DFT results

A lanthanum atom occupying a hafnium lattice site in polar orthorhombic hafnium dioxide (Pca21) (charge 0, spin 1/2, about C1 symmetry, nucleus: Hf with 7 O at 2.02 to 2.25 Å, 2.1 Å from the atom with the most spin, mean of 2 alike) was studied in r²SCAN on HSE06 geometries (remark: a lower, rearranged state exists; the electron may be partly the host's own; the isotropic part lacks core polarization), where its isotropic ¹⁷⁷Hf hyperfine coupling a equals -20.8 MHz and its axial ¹⁷⁷Hf hyperfine coupling b (A∥ = a + 2b) equals -0.86 MHz.